Simulation summary

Within HSE06, C on Si's site next to C on Si's site in 4H-SiC in P63mc (4H polytype, charge +1, spin 1/2, on the quasi-cubic site of Si and the quasi-cubic site of Si, about C1 symmetry, nucleus: Si with 4 C at 1.86 to 1.91 Å, 1.91 Å from the atom with the most spin) is found to have a spin density integrated over the atom's Voronoi cell of 0.014 electrons, a s-orbital spin population in the atom's PAW sphere of -0.004 electrons, a PAW-sphere p spin population of the atom of -0.008 electrons and an integrated d spin density inside the atomic PAW sphere of 0.011 electrons.

Within RPBE//rev-vdW-DF2, the reaction Rh(EtCp)(cod)* → Rh(cod)* + (EtCp)* on Rh(111) precovered with 5.7 NH per nm² (1.57 nm² cell, cod: 1,5-cyclooctadiene) (remark: the clean surface's value is doubtful; the saddle is mainly another motion than the bond's breaking; it binds differently on the clean surface) is found to have a difference in gas-referenced transition-state energy between the covered and clean surfaces (covered − clean) of 1.45 eV.

Within r2SCAN, an O atom (neighbours Ga at 1.83 Å (which has 4 O), Ga at 1.96 Å (5 O), Ga at 1.97 Å (5 O)) in amorphous ternary oxide containing gallium and zinc in a mole ratio of 5 to 1 (defect-free, melt-quenched sample 7) (remark: not checked against measurements; a learned potential made the glass) is found to have an initial-state ΔBE(O 1s) vs. the O mean in the defect-free film of -0.35 eV.

The reaction Al* + 3 F* + 2 Ga(NMe2)3(g) → Al vacancy + AlF(NMe2)2(g) + 2 GaF(NMe2)2(g) at a top Al atom (originally bonded to 6 F) on 6-fold site of α-AlF3(01-12) (cell area 1.92 nm²) was studied in ωB97M-V//r2SCAN+rVV10 (remark: r2SCAN+rVV10 missed its lab check on which materials etch), where its overall reaction energy, normalized per atom removed equals 6.08 eV.

Within TASK, V_O with added S near the a-ZrO2/a-Al2O3 interface (0.1 Å into the a-Al2O3 from interface 1) (remark: one site in one model; a metastable level in HSE06; the defect moves or rebonds away from this site; includes a wider rearrangement of the stack; an unsure charge correction; the same calculation in HSE06 missed its lab check) is found to have an E(+5/+4) − EV, with EV of amorphous ZrO2 of 0.58 eV.

Within r2SCAN, an O atom (neighbours Zn at 1.91 Å (which has 4 O), Zn at 1.92 Å (4 O), In at 2.09 Å (5 O), Zn at 2.11 Å (5 O); 3.36 Å from the defect) at an O vacancy holding one H (charge -1; as H on metal; the missing O was bonded to 3 In; nearest metals In at 1.9 Å, In at 2.0 Å, In at 2.7 Å, Zn at 3.0 Å and Zn at 3.1 Å) in amorphous ternary oxide containing indium and zinc in a mole ratio of 2 to 1 (remark: such values missed their lab check; a learned potential made the glass; it may ionize in a larger cell; metals trap two of the electrons, and in HSE06 such forms are almost never as stable as charge +1) is found to have a NQCC C_Q for ¹⁷O of 2.69 MHz and an electric field gradient asymmetry parameter of 0.41.

Within r2SCAN+rVV10, HF/fluorinated Y2O3(111) (bixbyite, 0.5 HF per nm² adsorbed on a surface with 3.1 bridging F per nm²) (cell area 1.94 nm²) (remark: from a provisional projection) is found to have an average H–O ICOHP of added H bonded to 1 O of -9.37 eV and a mean BO(H–O) by ICOBI, added H bonded to 1 O of 0.82.

Within binary-encounter-Bethe (BEB) theory on G0W0 levels//ωB97X-D3(BJ), gaseous ZnCl(NiPr2) (name: chloro(diisopropylamido)zinc) (remark: not checked against measurements) is found to have a total ionisation cross section σ_ion for 10 eV electrons of 0.328 Å², a total ionisation cross section σ_ion for 12 eV electrons of 0.883 Å², a total ionisation cross section σ_ion for 15 eV electrons of 3.44 Å², a total ionisation cross section σ_ion for 20 eV electrons of 9.00 Å², a total ionisation cross section σ_ion for 30 eV electrons of 17.1 Å² and a total ionisation cross section σ_ion for 50 eV electrons of 24.0 Å².

A Ga atom (neighbours O at 1.82, 1.84 and 1.87 Å; H at 1.58 Å; nearest metal Ga at 3.02 Å; 1.58 Å from the defect) at an O vacancy holding one H (charge +1; as H on metal; the missing O was bonded to 3 Ga; nearest metals Ga at 1.5 Å, Ga at 1.9 Å, Ga at 3.4 Å, Ga at 3.6 Å and Ga at 3.6 Å) in amorphous ternary oxide containing indium and gallium in a mole ratio of 1 to 5 was studied in LAK ΔSCF on r2SCAN geometries (remark: not checked against measurements; a learned potential made the glass; includes a lasting rearrangement of the glass; without the cell's charged background, about 0.2 eV higher per unit of positive charge), where its EB(Ga 2p) − ⟨EB(Ga 2p, defect-free film)⟩ equals 0.26 eV.

Within rev-vdW-DF2, SiH3Cl adsorbed on Si-terminated tetragonal MoSi2(112) precovered with 2.4 (CH3)3CN per nm² (A = 1.65 nm²) is found to have a net atoms-in-molecules (AIM) charge of the adsorbate of -0.01 e, a Δφ on adsorption of 0.18 eV and a highest adsorbate normal-mode frequency (harmonic approximation) of 2197 cm^-1.

Within PBEsol ΔSCF on r2SCAN+rVV10 geometries, a surface O atom (bonded to H and Hf, and to Zr of the adsorbate; 1.5 Å below the adsorbate-free surface's top heavy atom) beside the adsorbed product of the step O-H* + ZrCl4 → O-ZrCl3* + HCl on amorphous HfO2 with 6.7 OH per nm² (coverage 0.84 per nm²) (remark: its lab check passed, but had no case like this; one small patch, and a learned potential made the glass; the product may have lower forms) is found to have an O 1s core-level binding energy (CLBE, from the surface's pre-adsorption vacuum level, aligned to one measured peak) of 536.47 eV and an O 1s binding energy shift relative to the substrate peak of 1.96 eV.

Within r2SCAN molecular dynamics, one impact of a neutral 50 eV Ar atom on Mo(110), with half a layer of O in threefold hollows (2×1) (incident at 55° from the normal, on a line that passes 1.28 Å from O 1.1 Å above the top and 1.56 Å from Mo at the top, slab at 0 K, at the moment of the greatest force on the projectile) (remark: one trajectory, not a mean) is found to have a force on the bombarding species of 19.2 eV/Å, a distance r from the incident particle to the nearest O atom of 1.68 Å, a depth of the incident particle beneath the highest host atom (negative when above) of -1.70 Å and a projectile KE of 30.50 eV.

Within binary-encounter-Bethe (BEB) theory on G0W0 levels//ωB97X-D3(BJ), gaseous PH(NHMe)2 (name: bis(methylamino)phosphine) (remark: not checked against measurements) is found to have a k_ion (Maxwellian electrons, kBT = 2 eV) of 5.8e-16 m³/s, a k_ion (Maxwellian electrons, kBT = 3 eV) of 4e-15 m³/s, a k_ion (Maxwellian electrons, kBT = 5 eV) of 2.3e-14 m³/s and a k_ion (Maxwellian electrons, kBT = 10 eV) of 1.1e-13 m³/s.

Within PBEsol, Pd migration by the vacancy mechanism in alpha-Ti in P63/mmc (path: the lowest for long-range travel within one plane, on Ti's site, paired with a vacancy of Ti) is found to have an Em of 0.77 eV.

Within HSE06+D3(BJ)//r2SCAN+rVV10, an adsorbed Pd monomer on ML 1T-SnS2 (not reacted with the substrate) (remark: the same calculation in r2SCAN+rVV10 missed its lab check) is found to have a −E_ads, relative to the free atom (positive for stable adsorption) of 3.11 eV.

V_O with added H near the a-Al2O3/a-SiO2 interface (1.2 Å into the a-Al2O3 from interface 2) was studied in r2SCAN (remark: one site in one model; a metastable level in HSE06; the passivant doesn't stay bonded at the defect; includes a wider rearrangement of the stack; the same calculation in HSE06 missed its lab check), where its E(+2/+1) − EV, with EV of amorphous Al2O3 equals 0.64 eV.

Within HSE06 on r2SCAN geometries, a Zn atom (bonded to 4 O; 3.16 Å from the defect) at two interstitial H from a split H2 (charge 0; as one H on metal and a hydroxyl; the metals nearest to either H are Zn at 1.6 Å, Zn at 2.4 Å, Zn at 2.4 Å, Zn at 2.5 Å and In at 2.6 Å) in amorphous In-Zn oxide (In:Zn = 1:2) (remark: such values missed their lab check; a learned potential made the glass) is found to have a ⁶⁷Zn quadrupolar coupling constant C_Q of -18.0 MHz.

the gas-phase protonolysis TS for Ti(NH2)2Br2 + NH3 → Ti(NH2)3Br + HBr (on the singlet surface) was studied in ωB97X-D3(BJ), where its H···Br separation in the nascent bond equals 1.54 Å and its Mayer bond order of the developing hydrogen–bromine bond equals 0.78.

Within harmonic transition-state theory on RPBE//rev-vdW-DF2, the reaction MoH2(cyclo[CCHCHCHCH])(Cp)* → MoH2(Cp)* + cyclo[CCHCHCHCH]* on Si-terminated Mo5Si3(110) is found to have a 200 °C forward rate constant, log10(k/s⁻¹) of 12.3, a 300 °C forward rate constant, log10(k/s⁻¹) of 12.4, a 400 °C forward rate constant, log10(k/s⁻¹) of 12.5 and a lg(k_rev/s⁻¹) at 300 °C, site-normalised, unit coverages of 1.0.

c-BN:O (F-43m) with O_N on 6.25% of N sites, 5.3×10²¹ cm⁻³ (regularly spaced neutral dopants, constrained to the pristine r2SCAN cell, no SO coupling) was studied in r2SCAN (remark: the same calculation in HSE06 missed its lab check; the Fermi level is uncertain), where its Fermi energy referenced to the VBM equals 5.809 eV.

Within HSE06, a complex of hafnium incorporated on the silicon sublattice and hydrogen in an interstitial position in low quartz (silica) (most favourable atomic arrangement for each defect charge) (remark: not checked against measurements) is found to have a relaxation volume of the defect with charge +1, electron chemical potential at the VBM of 19.8 Å^3, an Ω_rel for q = +1 with EF at the conduction-band minimum of 36.6 Å^3, a gradient of formation energy against tensile biaxial strain, (001) plane, charge +1, p-type limit (EF at VBM) of -71 meV/%, a dE_f/dε for uniaxial stress ∥ [100] (ε > 0 in tension, q = +1, EF = E_VBM, min. over orientations) of -73 meV/% and a max ∂E_form/∂ε for [100] uniaxial stress, tension positive, maximum taken over orientations, charge state q = +1, εF = VBM of 11 meV/%.

the electron-attachment-induced cleavage of vapor-phase TeCl(NiPr2) into neutral Te(NiPr2) and the atomic chlorine anion was studied in CCSD(T)//ωB97X-D3(BJ) (remark: not checked against measurements), where its minimum energy thermochemically required for the reaction at 0 K equals -0.80 eV.

Manganese incorporated on the zinc sublattice in wurtzite zinc oxide (charge 0, spin 5/2, about C3v symmetry, nucleus: Zn with 4 O at 1.97 to 1.98 Å, 3.22 Å from the atom with the most spin, mean of 3 alike) was studied in PBEsol on HSE06 geometries (remark: the isotropic part lacks core polarization), where its isotropic part of the zinc-67 hyperfine coupling equals 1.05 MHz and its b(⁶⁷Zn) (hyperfine convention A∥ = a + 2b) equals 0.13 MHz.

Within HSE06, Si on Hf's site next to Si on Hf's site in HfSiO4 in I41/amd (charge +3, spin 3/2, about C1 symmetry, nucleus: Si with 4 O at 1.60 to 1.70 Å, 1.7 Å from the atom with the most spin) (remark: the isotropic part lacks core polarization) is found to have a weakest principal silicon-29 hyperfine coupling of 10.1 MHz, a median-magnitude eigenvalue of A(²⁹Si) of 11.0 MHz and a largest-magnitude principal component of A(²⁹Si) of 11.6 MHz.

near-interface W_Ga plus H in an a-SiO2/a-InGaZnO4 stack (0.3 Å into the a-InGaZnO4 from interface 1) was studied in HISS (remark: one site in one model; one charge is only metastable; the glass itself may hold the carrier; the passivant doesn't stay bonded at the defect; includes a wider rearrangement of the stack; not checked against measurements), where its E(+1/0) − EV, with EV of amorphous InGaZnO4 equals 4.21 eV.

Manganese incorporated on the indium sublattice in bixbyite indium oxide in Ia-3 (at the In site with 6 O neighbors (average distance 2.19 Å), spin moment 3 μB in the +1 charge state and 4 μB in the 0 charge state, with the +1 charge state in a metastable structure) was studied in r2SCAN (remark: the host also self-traps holes; such energies were too low in their lab check), where its vertical emission energy for radiative capture of a hole by the defect in charge state 0 equals 0.33 eV.

An O atom (bonded to 2 In, 1 Ga and 1 Zn; 2.51 Å from the defect) at an O vacancy holding two H (charge 0; as two H on metals; the missing O was bonded to 2 In, 1 Ga and 1 Zn; nearest metals In at 2.0 Å, In at 2.2 Å, Ga at 2.3 Å, Zn at 2.8 Å and Ga at 3.3 Å) in amorphous multicomponent oxide with In, Ga and Zn cations in a mole ratio of 3:1:2 was studied in r2SCAN (remark: such values missed their lab check; a learned potential made the glass; includes a lasting rearrangement of the glass), where its NQCC C_Q for ¹⁷O equals -1.96 MHz and its electric field gradient asymmetry parameter equals 0.52.

Within rev-vdW-DF2, Al/Ni-terminated NiAl(110) with N in a subsurface interstitial position (least strongly bound atom of the N adlayer (5.7 nm⁻², 4 per cell), lowest-energy site at a depth of up to 2.15 Å, other adatoms remaining on the surface) is found to have a N height above the topmost atoms of the clean surface of -1.58 Å, a nearest-neighbor N–Ni distance of 1.90 Å, a nearest-neighbor N–Al distance of 1.95 Å, a nearest-neighbor N–N distance between this atom and the rest of the layer of 2.77 Å and a Bader effective charge of N of -1.95 e.

Within ωB97X-D3(BJ), the gas-phase silylation SnCl2 + SiH2Cl2 → Sn(SiHCl2)Cl + HCl is found to have a new Sn–Si bond length in the first product of 2.58 Å, a Mayer bond order between the newly bonded Sn and Si atoms in the first product of 0.89, a Hirshfeld partial charge on the Sn atom of the first product of 0.34 e, an interatomic distance R(H-Cl) of the newly created bond in the second product of 1.28 Å and a MBO of the newly formed H–Cl bond in product 2 of 0.99.

Within HSE06 ΔSCF, a Zn atom (bonded to 3 O at 1.85 to 1.99 Å; 3.9 Å from the defect's centre; 0.4 Å into the amorphous InGaZnO4 from the interface) at N on O's site with added H (charge +6; 3.7 Å into the amorphous InGaZnO4 from the interface) in a stack of amorphous Al2O3 on amorphous InGaZnO4 (remark: atoms' shifts narrowly missed their lab check; one small model of the interface; includes a wider rearrangement of the stack; an unsure alignment; atoms move off their sites) is found to have a Zn 2p binding energy shift relative to the average inside the defect-free amorphous InGaZnO4 of 2.00 eV.

Cu on B's site in BN in F-43m (charge +1, spin 3/2, about Td symmetry, nucleus: Cu with 4 N at 1.80 Å, part of the defect and with the most spin) was studied in HSE06 (remark: transition-metal guests' couplings missed their lab check; the orbital term is left out, and may be large), where its dipolar ⁶³Cu hyperfine coupling A_dip (A∥ = A_iso + 2A_dip) equals 0.00 MHz.

An O atom (bonded to 3 In and 1 Ga; 3.87 Å from the defect) at an O vacancy (charge 0; the missing O was bonded to 3 In; nearest metals In at 1.6 Å, In at 1.9 Å, In at 2.3 Å, In at 3.3 Å and In at 3.5 Å) in amorphous In-Ga oxide (In:Ga = 2:1) was studied in LAK on r2SCAN geometries (remark: such values missed their lab check; a learned potential made the glass), where its NQCC C_Q for ¹⁷O equals -2.55 MHz.